Simulation summary

With DFT-PBEsol, we obtain for Sc2GaN3 (I4/mmm) (+1% biaxial strain in the (001) plane) an E<sub>strain</sub> of 2.446 meV atom⁻¹ and an average in-plane stress (tensile positive) of 3.583 GPa. Calculations on Pb<sub>3</sub>ZnSTe<sub>2</sub>Se (Pm) (uniaxially strained by -1.2% along [001]) with DFT-PBEsol yield an E<sub>strain</sub> of 0.383 meV atom⁻¹ and a tension-positive uniaxial stress of -0.348 GPa. With DFT (r2SCAN), we obtain for Sc<sub>5</sub>C<sub>3</sub>N (P6<sub>3</sub>mc) (+1.5% shear, axes [0001] and [1-100]) an E<sub>strain</sub> of 0.490 meV atom⁻¹ and a shearing stress of 0.681 GPa. Calculations on ordered Mg<sub>0.25</sub>Cd<sub>0.25</sub>Zn<sub>0.5</sub>S (I-42m) (uniaxial [110] strain of +1.5%, laterally clamped) with DFT-PBEsol yield an E<sub>strain</sub> of 1.590 meV atom⁻¹ and a tension-positive uniaxial stress of 1.580 GPa.